Computed values

formula & space group & case & method & remark & result \\
\hline
hexacoordinate site on the (01-12) face of GaF3 & - & periodic surface cell, 2.01 nm² in area & HSE06-D3(BJ)//r2SCAN+rVV10 & - & highest occupied level of the slab (relative to vacuum) -11.43 eV; lowest unoccupied level of the slab (relative to vacuum) -5.40 eV \\
otherwise H-covered 4H-SiC(000-1) with bilayer steps & - & reaction SiCl3CH3(g) → SiCl2CH3* + Cl* (dissociative adsorption) at two neighbouring atoms of a step's edge (bare Si and bare Si), 2.62 nm² cell & r2SCAN+rVV10 & this method missed its lab check on barriers; a barrierless path may exist; a higher saddle may lie on the way; a spin crossing wasn't calculated & reverse barrier 2.86 eV \\
single Mo adatom on a single pseudomorphic layer of Pd on Cu(100) & - & - & r2SCAN+rVV10 & the adatom is metastable, as it's lower once it enters or rearranges the surface; the adatom is partly embedded, or the surface buckles under it; probably depends on the cell's size; functionals disagree on its spin; the added element's arrangement is assumed & energy change on exchange with a surface atom -1.096 eV \\
single Ca atom on unsupported 1H-phase MoS2 monolayer with a Mo vacancy and three of the S atoms bonded to it also missing, cut from the upper face & - & - & RPBE on r2SCAN+rVV10 geometries & the same calculation in r2SCAN+rVV10 missed its lab check & binding energy (at its deepest site, against the free atom, positive if bound) 3.35 eV; energy relative to the free atom (at the transition state for passing through) -2.08 eV; energy relative to an adatom on the pristine sheet (at its deepest site) -2.60 eV; energy relative to an adatom on the pristine sheet (at the transition state for passing through) -1.33 eV \\
the gas-phase dissociation HfCl4(py)⁻ → HfCl3(py)⁻ (rearranged) + Cl & - & py: pyridine & ωB97M-V//ωB97X-D3(BJ) & not checked against measurements & dissociation energy at 0 K 4.07 eV \\
H(ads) on the Nb (110) facet & - & 1.6 H/nm², most stable site & BEEF-vdW on rescaled rev-vdW-DF2 geometries & the same calculation in rev-vdW-DF2 missed its lab check on pure metals & adsorption energy (H taken from gaseous ½ H2, negative if exothermic) -0.79 eV \\
ruthenium monosilicide (RuSi) & No. 221 & sulfur interstitial, lowest-energy site, S coordinated by 2 Si and 4 Ru, relative to gas-phase S2 & r2SCAN+rVV10 on rescaled r2SCAN geometries & not checked against measurements; the small cell strains the interstitial, raising its energy & solution energy (without zero-point energy) 6.02 eV; solution energy (with zero-point energy from r2SCAN) 6.07 eV \\
substitutional fluorine impurity (F_O) in amorphous In-Ga-Zn-O of composition In:Ga:Zn = 3:1:2 & - & O site with O–In bonds of 2.07, 2.13 and 2.15 Å before defect formation, εF at the CBM, μ = ½E(F2) and ½E(O2) & DD-PBE0 & a learned potential made the glass; not checked against measurements; one site in one model & formation energy (charge +1) -1.41 eV \\
clean CoSi2(111) with the surface stacking sequence Si/Co/Si & - & Cl atom (in Cl3Hf; bonded to Hf) of reacted HfCl4 (split into Cl3Hf (on Co and Si) and Cl (on Co and Si)), coverage 0.91 × 10¹⁴ cm⁻² & r2SCAN on r2SCAN+rVV10 geometries & other products may be lower & Bader charge of Cl (ground state) -0.59 e; Bader charge of Cl (with the core hole, counting its charge) 0.04 e; adsorbate's gain of Bader electrons with the core hole (which overstates the charge transfer) 0.67 \\
gaseous Hf(OMe)4 & - & name: tetramethoxohafnium & ωB97M-V//ωB97X-D3(BJ) & - & change in the cation's energy on relaxing from the neutral's geometry -0.53 eV \\
gaseous AlMe2(nPr) & - & name: dimethyl(propyl)aluminium & ωB97X-D3(BJ) & - & Hirshfeld charge on the Al atom 0.57 e; Hirshfeld charge on each methyl ligand -0.20 e; Hirshfeld charge on the propyl ligand -0.17 e \\
intermediate of the gas-phase ligand exchange Mo(CH2CHCH2)Cp(CO)2 + AlH3 → MoH(CH2CHCH2)(CO)2 + AlH2Cp & - & spin multiplicity 1, containing both the breaking and the forming bonds & PBE0-D3(BJ)//ωB97X-D3(BJ) & not checked against measurements & enthalpy at 298 K relative to the separated reactants -39.8 kJ/mol \\
Rh/TiN/Rh trilayer of fcc Rh(111) and N-terminated rock-salt TiN(111), 15 atomic planes thick & - & stacking sequence from the bottom, 9:7:9 surface-cell match, coherency strain at most 1.2%, relative azimuthal rotation of close-packed rows between neighbours 19° then 19°, twin relationship between the leads & r²SCAN & an idealized interface & interlayer spacing (between the TiN and the upper Rh) 1.88 Å; shortest N-Rh distance (between the TiN and the upper Rh) 1.99 Å; shortest Ti-Rh distance (between the TiN and the upper Rh) 2.91 Å \\
bare GaN(10-10) surface & - & C atom (in CH3; bonded to 3 H, and to N of the surface) of reacted InMe3 (split into CH3In (on Ga and N), CH3 (on N) and CH3 (on Ga)), coverage 1.01 × 10¹⁴ cm⁻² & r2SCAN on r2SCAN+rVV10 geometries & other products may be lower & Bader charge of C (ground state) 0.28 e; Bader charge of C (with the core hole, counting its charge) -0.79 e; adsorbate's gain of Bader electrons with the core hole (which overstates the charge transfer) 0.55 \\
wurtzite AlN with Sb on 16.7% of the cation sites & - & stress-free, one quasi-random Al40Sb8N48 cell, single domain & r2SCAN+rVV10 & - & clamped-ion piezoelectric constant e33 -0.58 C/m²; internal-strain part of the piezoelectric constant e33 1.47 C/m²; clamped-ion elastic constant C33 417 GPa \\
gas-phase reaction SiCl3(OiPr) → SiCl2(OiPr) + Cl & - & - & a collision-limit estimate on r2SCAN-D4//PBE0-D3(BJ) & not checked against measurements & log10 of an upper bound on the high-pressure rate constant in s⁻¹ (200 °C) -32.7; log10 of an upper bound on the high-pressure rate constant in s⁻¹ (300 °C) -23.9; log10 of an upper bound on the high-pressure rate constant in s⁻¹ (400 °C) -17.8 \\